SevenNet-0 (machine-learned potential) predicts that the Sn(Mn)⁰ defect in Mn2Pd4InSn in R-3m (supercell size: 32 atoms, reference: pure elements) has a formation energy of 0.0 eV.
GW (G₀W₀@r2SCAN) predicts that orthorhombic Cu2ZnSiS4 has a calculated widest gap near the Fermi level of 2.221 eV and a calculated gap between filled and empty levels of 2.221 eV. When it is measured, the band gap is 3.25 eV (orthorhombic, wurtzite-derived).
DFT (r2SCAN) predicts that the (11-20) surface of Hf2S in P63/mmc (10.0 Å film) has a surface energy of 2.0 J/m2.
DFT-PBEsol gives the (110) surface of TiPdSi in Pnma (6.4 Å film) a work function of 4.1 eV.
DFT (r2SCAN) predicts that VSe in Pnma has a calculated band gap of 0.0 eV.
r2SCAN+SOC predicts that the V(Si)⁰ defect in TaWSi in Pnma (supercell size: 24 atoms, reference: pure elements) (remark: doubtful: it includes the strain energy of another functional's geometry) has a formation energy of 2.4 eV.
DFT-PBEsol gives ordered In0.4Al0.6Sb in I-4m2 a bulk modulus of 49 GPa.
DFT (LDA) predicts that PdAu4Ag4 in I4/mmm has a density of states within about 0.4 eV of the Fermi level of 0.264 states/eV per atom.